First-principles data

[r²SCAN] CaLaMg6 (space group Amm2): bulk modulus = 33 GPa
[r²SCAN] ZrPd6Ga (space group P4/mmm): bulk modulus = 179 GPa